Computed values

Q: What does LAK on r2SCAN geometries give for an O atom (bonded to 3 In; 3.34 Å from the defect) at an O vacancy (charge 0; the missing O was bonded to 1 In, 1 Ga and 1 Zn; nearest metals Ga at 1.7 Å, Zn at 1.8 Å, In at 2.4 Å, Zn at 3.2 Å and In at 3.4 Å) in non-crystalline InGaZnO4 (remark: such values missed their lab check; a learned potential made the glass)?
A: The ¹⁷O QCC (C_Q) is 4.52 MHz.

Q: What does DFT-r2SCAN give for an O atom (bonded to 5 Zn; 2.83 Å from the defect) at an O vacancy holding one H (charge -1; as H on metal; the missing O was bonded to 1 In and 3 Zn; nearest metals Zn at 1.9 Å, Zn at 2.0 Å, Zn at 2.1 Å, In at 2.1 Å and Zn at 3.0 Å) in amorphous In-Zn oxide (In:Zn = 1:3) (remark: such values missed their lab check; a learned potential made the glass; it may ionize in a larger cell; metals trap two of the electrons, and in HSE06 such forms are almost never as stable as charge +1)?
A: The ¹⁷O QCC (C_Q) is -3.09 MHz and the electric field gradient asymmetry parameter is 0.89.

Q: What does LAK on r2SCAN geometries give for an O atom (bonded to 3 Ga; 3.58 Å from the defect) at interstitial H (charge -1; as H on metal; nearest metals Ga at 1.7 Å, Ga at 1.8 Å, Ga at 2.6 Å, Ga at 3.2 Å and Ga at 3.4 Å) in non-crystalline Ga2O3 (remark: such values missed their lab check; a learned potential made the glass; usually not the lowest form at this charge)?
A: The ¹⁷O QCC (C_Q) is 5.37 MHz.

Task: estimate the HSE06 on r2SCAN geometries result for an O atom (bonded to 2 In and 1 Ga; 3.01 Å from the defect) at an O vacancy (charge 0; the missing O was bonded to 2 In and 2 Zn; nearest metals Zn at 1.6 Å, Zn at 1.9 Å, In at 2.1 Å, In at 2.5 Å and Ga at 3.4 Å) in amorphous In-Ga-Zn oxide (In:Ga:Zn = 2:1:1) (remark: such values missed their lab check; a learned potential made the glass).
Answer: ¹⁷O QCC (C_Q) 4.90 MHz

Task: estimate the DFT-r2SCAN result for an O atom (bonded to 4 In; 3.78 Å from the defect) at interstitial H (charge -1; as a hydroxyl; nearest metals Ga at 2.3 Å, In at 2.5 Å, In at 2.8 Å, In at 3.1 Å and In at 3.4 Å) in amorphous In-Ga-O with In:Ga = 1:1 (remark: such values missed their lab check; a learned potential made the glass; metals trap two of the electrons, and in HSE06 such forms are almost never as stable as charge +1; includes a lasting rearrangement of the glass).
Answer: ¹⁷O QCC (C_Q) -2.21 MHz and electric field gradient asymmetry parameter 0.69

Task: estimate the HSE06 on r2SCAN geometries result for an O atom (bonded to 1 In and 2 Ga; 3.60 Å from the defect) at interstitial H (charge -1; as a hydroxyl; nearest metals In at 2.7 Å, In at 2.7 Å, In at 3.0 Å, In at 3.3 Å and In at 3.5 Å) in amorphous In-Ga-Zn oxide (In:Ga:Zn = 3:1:1) (remark: such values missed their lab check; a learned potential made the glass; it may ionize in a larger cell; metals trap two of the electrons, and in HSE06 such forms are almost never as stable as charge +1).
Answer: ¹⁷O QCC (C_Q) 4.96 MHz

Q: What does DFT-r2SCAN give for an O atom (bonded to 1 In and 2 Ga; 2.54 Å from the defect) at interstitial H (charge -1; as H on metal; nearest metals Ga at 1.6 Å, In at 1.9 Å, Ga at 2.7 Å, Zn at 3.1 Å and Ga at 3.2 Å) in amorphous In-Ga-Zn oxide (In:Ga:Zn = 2:2:1) (remark: such values missed their lab check; a learned potential made the glass; usually not the lowest form at this charge)?
A: The ¹⁷O QCC (C_Q) is 5.05 MHz and the electric field gradient asymmetry parameter is 0.44.

Task: estimate the DFT-r2SCAN result for an O atom (bonded to 2 In and 1 Ga at 1.83 to 2.24 Å) in amorphous multicomponent oxide with In, Ga and Zn cations in a mole ratio of 2:3:1 (defect-free, melt-quenched sample 1) (remark: such values missed their lab check; a learned potential made the glass).
Answer: ¹⁷O QCC (C_Q) 4.51 MHz and electric field gradient asymmetry parameter 0.60

Q: What does LAK on r2SCAN geometries give for an O atom (bonded to 1 In and 2 Zn; 3.03 Å from the defect) at an O vacancy (charge +2; the missing O was bonded to 3 In and 1 Zn; nearest metals In at 2.4 Å, In at 2.5 Å, Zn at 2.7 Å, In at 2.9 Å and Zn at 3.1 Å) in amorphous In-Ga-Zn oxide (In:Ga:Zn = 5:1:6) (remark: such values missed their lab check; a learned potential made the glass; the sign means little, as η is near 1)?
A: The ¹⁷O QCC (C_Q) is -3.39 MHz.

Q: What does HSE06 on r2SCAN geometries give for an O atom (bonded to 1 In, 1 Ga and 2 Zn at 1.87 to 2.41 Å) in amorphous multicomponent oxide with In, Ga and Zn cations in a mole ratio of 1:1:4 (defect-free, melt-quenched sample 2) (remark: such values missed their lab check; a learned potential made the glass)?
A: The ¹⁷O QCC (C_Q) is 4.04 MHz.

Task: estimate the LAK on r2SCAN geometries result for an O atom (bonded to 3 Ga at 1.86 to 1.93 Å) (the lower in coupling of 2 such) in amorphous In-Ga oxide (In:Ga = 1:5) (defect-free, quenched sample 1) (remark: such values missed their lab check; a learned potential made the glass).
Answer: ¹⁷O QCC (C_Q) 5.13 MHz

Q: What does LAK on r2SCAN geometries give for an O atom (bonded to 2 In and 2 Zn; 2.90 Å from the defect) at an O vacancy holding one H (charge -1; as H on metal; the missing O was bonded to 2 In, 1 Ga and 1 Zn; nearest metals In at 1.8 Å, In at 1.9 Å, In at 2.7 Å, In at 3.3 Å and Ga at 3.6 Å) in amorphous multicomponent oxide with In, Ga and Zn cations in a mole ratio of 5:1:3 (remark: such values missed their lab check; a learned potential made the glass; it may ionize in a larger cell; metals trap two of the electrons, and in HSE06 such forms are almost never as stable as charge +1)?
A: The ¹⁷O QCC (C_Q) is -1.70 MHz.